Computed values

compound	space group	case	functional	remark	result	experiment
Mg₂CdZnSe₄ (magnesium cadmium zinc selenide)	Cm	(010)-oriented surface, 10.4 Å film	HISS	-	calculated band-gap energy 3.5 eV	-
Hf₄AuZnC₂ (hafnium gold zinc carbide)	P6̄m2	point defect O(C), 1 in 8	r2SCAN	-	cell parameter a 3.267 angstrom; length of lattice vector c 14.05 angstrom; mean distance between the dopant and its 6 nearest neighbours 2.306 angstrom; change in cell volume per atom -0.605 %	-
Ag-Cu-Al compound Ag₂CuAl₂	Imm2	(010)-oriented surface, 5.6 Å film	LDA	-	density of states within about 0.2 eV of the Fermi energy 0.444 states/eV per atom	-
D03-ordered triiron aluminide	-	-	HISS	-	density of states within about 0.4 eV of the Fermi energy 0.457 states/eV per atom; spin polarization P close to the Fermi level -57.64 %; highest spin magnetic moment among all atomic sites 3.095 μ_B	ordered moment = 2.14 μB (D03, for Fe, the other Fe site, not Fe1)
N2 O1 Ti2	P1	neutral point defect v(N) (site 4 of 6), 30-atom cell	r2SCAN	-	calculated largest spacing between adjacent energy levels near the Fermi level 1.365 eV; calculated E_LUMO − E_HOMO 0.000 eV	-
Y-Rh-Zn compound YRh₂Zn₂	P4/mbm	(100)-oriented surface, 7.2 Å film	HSE06	doubtful	WF 4.2 eV	-
Mg-Nb-Pd compound Mg₄NbPd₅	P4/mmm	-	PET-MAD-S 1.6 (machine-learned potential)	-	wavenumber of the lowest-lying optical phonon at the Brillouin zone centre (negative if imaginary) 52.88 1/cm	-
Mg-La-Ag compound Mg₄La₅Ag	P4/mmm	-	r2SCAN	-	cell parameter a 3.957 angstrom; length of lattice vector c 19.58 angstrom	-